With r2SCAN+rVV10, we obtain for GaICl (C2/m) a quadrupole coupling size (I) of 805 MHz, a highest NQR line (I) of 235 MHz, a field gradient Vzz (Cl) of 17.9 ×10²¹ V/m², a field gradient's asymmetry (Cl) of 0.00, a quadrupole coupling size (Cl) of 35.4 MHz and a highest NQR line (Cl) of 17.7 MHz. Calculations on GdBiBr$_{6}$ (C2) with r2SCAN+rVV10 yield a quadrupole coupling size (Bi) of 1.83 MHz and a highest NQR line (Bi) of 0.287 MHz. Calculations on Ca$_{2}$PdZn$_{3}$Al$_{4}$ (P$\bar{4}$m2) with r2SCAN yield a quadrupole coupling size (Pd) of 30.0 MHz and a highest NQR line (Pd) of 9.01 MHz. With r2SCAN, we obtain for BaZnAlF$_{7}$ (P2$_{1}$/c) a quadrupole coupling size (Zn) of 6.46 MHz, a highest NQR line (Zn) of 1.83 MHz, a field gradient Vzz (Al) of 0.76 ×10²¹ V/m², a field gradient's asymmetry (Al) of 0.33, a quadrupole coupling size (Al) of 2.71 MHz and a highest NQR line (Al) of 0.796 MHz. Calculations on Mg$_{2}$Cu$_{3}$Ge (P6$_{3}$/mmc) with r2SCAN yield a quadrupole coupling size (Cu) of 18.7 MHz, a highest NQR line (Cu) of 9.43 MHz, a field gradient Vzz (Ge) of -5.18 ×10²¹ V/m², a field gradient's asymmetry (Ge) of 0.00, a quadrupole coupling size (Ge) of 24.5 MHz and a highest NQR line (Ge) of 4.09 MHz. With r2SCAN+rVV10, we obtain for GeO2N (P2/m) a quadrupole coupling size (N) of 5.62 MHz and a highest NQR line (N) of 4.26 MHz. Calculations on KBiTeO$_{6}$ (P312) with r2SCAN yield a quadrupole coupling size (Bi) of 172 MHz, a highest NQR line (Bi) of 28.6 MHz, a field gradient Vzz (Te) of 3.11 ×10²¹ V/m², a field gradient's asymmetry (Te) of 0.00, a field gradient Vzz (O) of 11.2 ×10²¹ V/m² and a field gradient's asymmetry (O) of 0.99. Calculations on SrCu2Zn3 (Cmcm) with r2SCAN yield a quadrupole coupling size (Cu) of 14.7 MHz and a highest NQR line (Cu) of 7.63 MHz. With r2SCAN+rVV10, we obtain for CsSH (I4/m) a quadrupole coupling size (S) of 29.3 MHz and a highest NQR line (S) of 14.6 MHz. Calculations on Sc$_{5}$Bi$_{2}$Sb$_{2}$ (Cmce) with r2SCAN yield a quadrupole coupling size (Sb) of 62.2 MHz and a highest NQR line (Sb) of 18.6 MHz. Calculations on InGaSn$_{3}$ (P2$_{1}$/m) with r2SCAN yield a quadrupole coupling size (Ga) of 9.02 MHz and a highest NQR line (Ga) of 4.93 MHz. Calculations on johachidolite CaAlB$_{3}$O$_{7}$ with r2SCAN yield a quadrupole coupling size (Al) of 12.4 MHz and a highest NQR line (Al) of 3.56 MHz.